DFT results

According to DFT (PBEsol), a (111) film of Au (about 12 Å thick, with Pd for the outermost Au) has a shortest interatomic distance between a substituted site and the remainder of the film of 2.775 Å.

At the DFT (PBEsol) level, a film, in (110) orientation, of NbO (niobium monoxide) (~8 Å thick, outermost Nb replaced by Ru) (remark: doubtful: the result may have an error that comes from the set-up or the analysis) shows a shortest interatomic distance between a substituted site and the remainder of the film of 2.105 Å.